Simulation summary

Task: estimate the r2SCAN result for F₂ORu (P2₁/c).
Answer: Curie Weiss temperature -181 K

Q: What does r2SCAN give for the cerium iron oxide Ce₄FeO₁₀ (P2/c)?
A: The Curie Weiss temperature is -408 K, the magnon bandwidth is 88 meV and the fastest magnon speed is 35 km/s.

Q: What does r2SCAN give for GdAgO2 (P63/mmc)?
A: The Curie Weiss temperature is -27 K.

Q: What does r2SCAN give for V₆CoAu intermetallic (Pm3̄)?
A: The Curie Weiss temperature is -92 K.